DFT results

crystal, space group, method, volume [Å³/atom]
intermetallic RhCo₃Al₄, "P4/mmm, no. 123", LDA, 11.5